Simulation summary

Q: What does r²SCAN give for the fcc Rh(111) / 7.1 H atoms per nm² / fcc Rh(111) junction (listed from the bottom up, close-packed rows parallel, the two leads aligned) (remark: an idealized interface)?
A: The average QTAIM (Bader) charge of the interlayer H atoms is -0.10 e and the min. H-Rh interatomic distance, d_min is 1.93 Å.

Task: estimate the r²SCAN result for the C54 TiSi2(001) homojunction with 6.8 H at./nm² at the interface (stacking order from bottom to top, parallel close-packed directions, axes chosen so that a < b < c) (remark: an idealized interface).
Answer: average QTAIM (Bader) charge of the interlayer H atoms -0.63 e, min. H-Si interatomic distance, d_min 1.83 Å and min. H-Ti interatomic distance, d_min 1.84 Å